[r²SCAN] InGaZnO4 in the amorphous state, O atom (bonded to 1 In and 2 Ga; to 1 In and 3 Ga without the defect; 2.02 Å from the defect) at an O vacancy (charge 0; the missing O was bonded to 2 Ga and 1 Zn; nearest metals Ga at 1.3 Å, Zn at 1.9 Å, Ga at 2.5 Å, Ga at 3.1 Å and Zn at 3.4 Å) (remark: such values missed their lab check; a learned potential made the glass): C_Q(¹⁷O) = 3.09 MHz, asymmetry parameter η of the electric field gradient tensor = 0.64